First-principles data

1. the reactant complex of the gas-phase ligand exchange Al(CH3CH(CH3)O)(CH3)2 + BH3 → AlH(CH3CH(CH3)O)(CH3) + BH2CH3, singlet: ωB97M-V//ωB97X-D3(BJ) (remark: not checked against measurements) enthalpy minus the summed enthalpies of the isolated reactants, all at 298 K -152.1 kJ mol⁻¹
2. InGaZnO$_4$ in a low-density amorphous state at 5.24 g/cm³, In atom (neighbours O at 2.12, 2.13, 2.14, 2.17 and 2.20 Å; nearest metal In at 3.23 Å; 3.73 Å from the defect) at an O vacancy (charge +1; the missing O was bonded to 2 Ga and 1 Zn; nearest metals Ga at 1.8 Å, Zn at 2.1 Å, Ga at 2.5 Å, In at 3.4 Å and In at 3.7 Å): DFT (r2SCAN) (remark: not checked against measurements; a learned potential made the glass; this method's Ga and In couplings were 30 to 70% too small in two measured radicals; the isotropic part lacks core polarization; this form is never the stable one in HSE06) isotropic hyperfine parameter a for In-115 48.4 MHz, A$_{min}$(¹¹⁵In) (hyperfine principal value of smallest magnitude) 46.8 MHz, ¹¹⁵In HFCC (intermediate-magnitude principal component) 47.6 MHz, largest-magnitude principal value of the ¹¹⁵In hyperfine tensor 50.8 MHz
3. substitutional Co on Al sites at the CoAl(110)/3C-SiC(111) interface (Si-terminated SiC), antisite areal density 1/0.90 nm⁻², 8:11 coincidence-site supercell, twisted by 12.4°, with 3.1% and -3.3% strain on SiC: DFT (r2SCAN) (remark: not checked against measurements; an idealized interface, with no sites tried inside the SiC; the host has moments that may be an artifact; the interface was relaxed in a higher electronic state) fracture-surface segregation energy of an antisite atom in CoAl, from a bulk substitutional site to the CoAl fracture surface, negative if bound -0.40 eV
4. CH3F adsorbed on amorphous Al2O3 with 7.2 OH per nm², coverage 0.90 per nm², intact: r2SCAN+rVV10 (remark: not checked against measurements; one small patch, and a learned potential made the glass; the surface is metastable, as it has a lower form) adsorption energy E$_{ads}$ (negative = exothermic) -0.65 eV